Within r²SCAN, Pb3ZnS4 in P-43m (constrained to the Pb3ZnSe4 lattice) is found to have an average distance from each atom to its closest neighbor of 2.666 Å and a mean first-shell distance ⟨R⟩ for the S site of 2.487 Å. Nb2Ru5Al in Pmmm (constrained to the Nb2Ru5Co lattice) was studied in r²SCAN, where its average distance from each atom to its closest neighbor equals 2.677 Å and its Al-site bond length averaged over the 12 nearest neighbours equals 2.732 Å. Within r²SCAN, Ru3Ga in Fm-3m (constrained to the Co3Ga lattice) is found to have an average distance from each atom to its closest neighbor of 2.457 Å and a Ru-site bond length averaged over the 8 nearest neighbours of 2.457 Å. Sr2CuCrO3S in Pmmn (↑↓↑↓ spin order) was studied in GGA-PBEsol, where its average distance from each atom to its closest neighbor equals 2.170 Å.